## wurtzite ZnO (P63mc), Sb on Zn's site, charge +1, atom: Sb with 4 O at 2.04 to 2.13 Å, part of the defect
r2SCAN meta-GGA results
Sb Bader charge q (ground state): 1.95 e

## ZnTe (F-43m), Sb substituting for Te at the (111) coherent twin boundary, rotational twin, defect charge q = -1
r2SCAN meta-GGA results
Bader charge of Sb at the site nearest the fault plane: -0.48 e
shortest interatomic distance from Sb at the site adjacent to the fault plane (closest site): 2.552 Å
Bader charge of Sb far from the fault: -0.48 e
shortest bond length of Sb in the bulk-like region away from the fault: 2.551 Å

## SiC (P63mc), Sb_Si at a single Shockley stacking fault (1SSF) of type (3,1) on (0001), 4H polytype, Zhdanov symbol read towards the Si-terminated face, charge state q = +1
r²SCAN (VASP) results
Bader charge of Sb at the site nearest the fault plane: 1.7 e
d_min(Sb–C) at the site closest to the fault plane: 2.059 Å
distance of the Sb atom from its nominal position when occupying the site nearest the fault plane: 0.00 Å
Bader charge of Sb far from the fault: 1.7 e
shortest Sb–C bond length far from the fault: 2.061 Å
off-center displacement of Sb far from the fault: 0.00 Å

## gaseous trimethylantimony (SbMe3), Sb atom (bonded to 3 C), molecule in vacuo
r²SCAN on r²SCAN+rVV10 geometries results
ground-state QTAIM charge of Sb: 1.07 e
final-state partial charge on Sb from Bader analysis, including the charge of the core hole: 1.22 e

## single Sb atom on free-standing monolayer 1H-WSe2 with a single W vacancy, relaxed adsorption configuration, approached from below
r²SCAN+rVV10 results
Bader partial charge of antimony: 0.85 e
local magnetic moment on the Sb atom from Hirshfeld partitioning: 0.07 μ_B
total magnetization: 3 μ_B
minimum Sb–Se distance: 2.54 Å

## one Sb atom on free-standing graphene with a single C vacancy, where it lands
r²SCAN+rVV10 results
Bader partial charge of antimony: 1.21 e
local magnetic moment on the Sb atom from Hirshfeld partitioning: 0.05 μ_B
total magnetization: 1 μ_B
minimum Sb–C distance: 2.08 Å

## GaAs (F-43m), substitutional Sb on the As sublattice at an anti-phase boundary on (110), laterally displaced from the ideal structure, net charge 0 e (e > 0)
r²SCAN (VASP) results
Bader charge of Sb at the site nearest the fault plane: -0.1 e
d_min(Sb–As) at the site closest to the fault plane: 2.603 Å
distance of the Sb atom from its nominal position when occupying the site nearest the fault plane: 0.02 Å
Bader charge of Sb far from the fault: -0.4 e
shortest Sb–Ga bond length far from the fault: 2.587 Å
off-center displacement of Sb far from the fault: 0.00 Å

## single Sb atom on free-standing ML 1T-TiS2 with a top-bottom S vacancy pair at the shortest possible separation, at the relaxed adatom position
r²SCAN+rVV10 results
Bader partial charge of antimony: -0.05 e
local magnetic moment on the Sb atom from Hirshfeld partitioning: 0.01 μ_B
total magnetization: 2.96 μ_B
minimum Sb–S distance: 2.56 Å
minimum Sb–Ti distance: 2.83 Å

## tetragonal rutile SnO2, (Ga_Sn + Sb_Sn) complex, charge 0, atom: Sb with 6 O at 1.98 to 2.03 Å, part of the defect
r2SCAN meta-GGA results
Sb Bader charge q (ground state): 3.05 e

## an extra Sb atom in organosilicate glass (SiCOH) with CH2 as a quarter of its bridges, charge -1, mean over cells' lowest sites
r2SCAN meta-GGA results
remark: the glass is a bond-switching model
Bader partial charge of antimony: 0.06 e
total magnetization: 0 μ_B

## BN (F-43m), Sb substituting for N at the (111) coherent twin boundary, rotational twin, defect charge q = 0
r2SCAN meta-GGA results
Bader charge of Sb at the site nearest the fault plane: 0.52 e
shortest interatomic distance from Sb at the site adjacent to the fault plane (closest site): 1.926 Å
Bader charge of Sb far from the fault: 0.54 e
shortest bond length of Sb in the bulk-like region away from the fault: 1.923 Å
defect relaxation volume away from the fault, in the bulk-like region: 20.2 Å^3

## gaseous tris(dimethylamido)antimony (Sb(NMe2)3), Sb atom (bonded to 3 N), molecule in vacuo
r²SCAN on r²SCAN+rVV10 geometries results
ground-state QTAIM charge of Sb: 1.57 e
final-state partial charge on Sb from Bader analysis, including the charge of the core hole: 1.84 e

## one Sb atom on free-standing monolayer h-BN with a single N vacancy, where it lands from below
r²SCAN+rVV10 results
Bader partial charge of antimony: 0.16 e
local magnetic moment on the Sb atom from Hirshfeld partitioning: 0.00 μ_B
total magnetization: 0 μ_B
minimum Sb–B distance: 2.22 Å

## interstitial Sb in amorphous InGaZnO4, charge state +5, averaged over cells
r2SCAN meta-GGA results
remark: a learned potential made the glass
Bader charge of Sb in the initial-state minimum before the hop: 3.03 e
total magnetization at the starting point of the migration path: 0 μ_B
Sb nearest-neighbor distance before migration: 1.94 Å
distortion energy of the amorphous matrix in the initial state of migration: 9.91 eV

## Si (Fd-3m), cleavage fracture on a (111) plane decorated with Sb_Si substitutional defects, 1.95 Sb atoms/nm² (1 per 4 primitive in-plane cells), charge-neutral supercell, cleavage plane between atomic layers 2.36 Å apart, Sb in the crystal prior to cleavage
r2SCAN meta-GGA results
partial charge on antimony from Bader analysis: -0.44 e
minimum Sb-Si distance: 2.547 Å
expansion perpendicular to the sheet: 0.09 Å

## interstitial Sb solute atom in organically modified silicate glass (SiCOH) with two methyl groups to every three Si, q = +1, ensemble mean over amorphous models, lowest-energy site in each
r2SCAN meta-GGA results
remark: the glass is a bond-switching model
Bader partial charge of antimony: 1.40 e
total magnetization: 0 μ_B